{"compound": "TlSe2", "space_group": "I4/mcm, tetragonal", "method": "r2SCAN+rVV10", "magnetic moment [Bohr magnetons per atom]": 0.00}